Calculated properties

formula	case	theory	remark	result
the gas-phase protolysis MoH2(EtCp)2 + CH3OH → MoH(CH3O)(EtCp)2 + H2	-	ωB97M-V//ωB97X-D3(BJ)	this method missed its lab check on transition metals' reaction enthalpies	enthalpy change from reactants to products at 298 K 7.7 kJ/mol; free enthalpy of reaction ΔrG at 100 °C and 1 bar 35.2 kJ/mol; free enthalpy of reaction ΔrG at 200 °C and 1 bar 41.9 kJ/mol; free enthalpy of reaction ΔrG at 300 °C and 1 bar 48.2 kJ/mol; free enthalpy of reaction ΔrG at 400 °C and 1 bar 54.2 kJ/mol
exchange reaction SnH2(CH3)2(g) + AlH3(g) → SnH3(CH3)(g) + AlH2(CH3)(g)	-	ωB97M-V//ωB97X-D3(BJ)	not checked against measurements	enthalpy change from reactants to products at 298 K -22.3 kJ/mol; free enthalpy of reaction ΔrG at 100 °C and 1 bar -28.7 kJ/mol; free enthalpy of reaction ΔrG at 200 °C and 1 bar -30.4 kJ/mol; free enthalpy of reaction ΔrG at 300 °C and 1 bar -32.0 kJ/mol; free enthalpy of reaction ΔrG at 400 °C and 1 bar -33.7 kJ/mol
exchange reaction TaBr5(g) + BCl3(g) → TaBr4Cl(g) + BBrCl2(g)	-	CCSD(T)//ωB97X-D3(BJ)	not checked against measurements	enthalpy change from reactants to products at 298 K 8.6 kJ/mol
exchange reaction NbHCl4(g) + SiH4(g) → NbH2Cl3(g) + SiH3Cl(g)	-	CCSD(T)//ωB97X-D3(BJ)	not checked against measurements	enthalpy change from reactants to products at 298 K 43.7 kJ/mol
gas-phase reaction of copper N,N'-dimethylacetamidinate, Cu(Me-amd), with atomic hydrogen to form Cu(CH3NC(CH3)NCH2) and H2	Me-amd: N,N'-dimethylacetamidinate	PW6B95-D3(BJ)//ωB97X-D3(BJ)	the same calculation in ωB97M-V missed its lab check on transition metals' reaction enthalpies	enthalpy change from reactants to products at 298 K -110.1 kJ/mol
gas-phase protolysis Pt(MeCp)(CH3)3 + CH3CH2OH → Pt(CH3CH2O)(MeCp)(CH3)2 + CH4	-	PBE0-D3(BJ)//ωB97X-D3(BJ)	the same calculation in ωB97M-V missed its lab check on transition metals' reaction enthalpies	enthalpy change from reactants to products at 298 K 22.8 kJ/mol
oxidative addition of H2O to Rh(hfac)(CO)2 in the gas phase, giving RhH(hfac)(OH)(CO)2	hfac: hexafluoroacetylacetonate	PBE0-D3(BJ)//ωB97X-D3(BJ)	the same calculation in ωB97M-V missed its lab check on transition metals' reaction enthalpies	enthalpy change from reactants to products at 298 K 115.9 kJ/mol
gas-phase abstraction reaction of SiH2I2 with SiCl3 to give SiH2I and SiCl3I	-	r2SCAN-D4//ωB97X-D3(BJ)	-	enthalpy change from reactants to products at 298 K 1.0 kJ/mol
protonolysis reaction SiH2I2(g) + HN(CH3)2(g) → SiH2IN(CH3)2(g) + HI(g)	-	r2SCAN-D4//ωB97X-D3(BJ)	-	enthalpy change from reactants to products at 298 K 5.5 kJ/mol
the gas-phase oxidative addition Mo(EtCp)2 + H2O → MoH(EtCp)2(OH)	-	ωB97M-V//ωB97X-D3(BJ)	this method missed its lab check on transition metals' reaction enthalpies	enthalpy change from reactants to products at 298 K -84.8 kJ/mol; free enthalpy of reaction ΔrG at 100 °C and 1 bar -14.3 kJ/mol; free enthalpy of reaction ΔrG at 200 °C and 1 bar 4.1 kJ/mol; free enthalpy of reaction ΔrG at 300 °C and 1 bar 22.4 kJ/mol; free enthalpy of reaction ΔrG at 400 °C and 1 bar 40.4 kJ/mol
exchange reaction Hf(CH3O)4(g) + AlCl3(g) → Hf(CH3O)3Cl(g) + Al(CH3O)Cl2(g)	-	PBE0-D3(BJ)//ωB97X-D3(BJ)	not checked against measurements	enthalpy change from reactants to products at 298 K -21.5 kJ/mol
exchange reaction RhCl(PF3)2(g) + SiH2I2(g) → RhI(PF3)2(g) + SiH2ClI(g)	-	PW6B95-D3(BJ)//ωB97X-D3(BJ)	not checked against measurements	enthalpy change from reactants to products at 298 K -48.6 kJ/mol